HISS gives the ordered MgS0.5Te0.5 (110) surface [I-42d, #122] (slab thickness = 10.7 Å) (remark: doubtful: it includes the strain energy of another functional's geometry) a surface energy per unit area of 0.49 J/m2.
PET-OMat-S (machine-learned potential) gives the AlB2-type chromium diboride (10-11) surface (slab thickness = 7.7 Å) a surface energy per unit area of 1.40 J/m2.
LAK gives the LiBaP (11-20) surface [P-6m2, #187] (slab thickness = 17.5 Å) (remark: doubtful: it includes the strain energy of another functional's geometry) a surface energy per unit area of 0.74 J/m2.
PBEsol gives the In3Te (001) surface [Pnma, #62] (slab thickness = 9.7 Å) a surface energy per unit area of 0.31 J/m2.
r2SCAN predicts that the Ca5Ag (110) surface [P4/mmm, #123] (slab thickness = 8.0 Å) has a surface energy per unit area of 0.53 J/m2.
r2SCAN predicts that the PtPdSi (010) surface [Amm2, #38] (slab thickness = 9.3 Å) (remark: doubtful: the cells may differ in a second way, such as a distortion that only some of them made, so their differences needn't come from the stated change) has a surface energy per unit area of 1.91 J/m2.
r2SCAN predicts that the CsVSe3 (110) surface [C222_1, #20] (slab thickness = 19.4 Å) has a surface energy per unit area of 0.15 J/m2.
r2SCAN+SOC predicts that the (10-10) face of Hf2N (dihafnium nitride) [P-3m1, #164] (slab thickness = 16.7 Å) (remark: doubtful: it includes the strain energy of another functional's geometry) has a surface energy per unit area of 2.78 J/m2.